Calculated properties

With r2SCAN+SOC, we obtain for a 2D sheet of WTa₄Se₁₀ (space group #8) (2-layer slab) a workfunction of 5.43 eV. Calculations on CuNaK₂F₆ (space group #225) with DFT-r2SCAN yield a max. atomic spin moment m_s of 1.160 μ_B. Calculations on a 2D sheet of Ga₂Mg₂S₂Se₃ (space group #164) (2-layer slab) with HISS yield a theoretical lowest direct bandgap of 2.123 eV and a reciprocal of the direction-averaged inverse hole effective mass of 0.375 m0. Calculations on NiMnN₂ (space group #122) with MS-PBEl yield a near-Fermi-level density of states (DOS, window half-width ≈ 0.2 eV) of 0.729 states/eV per atom.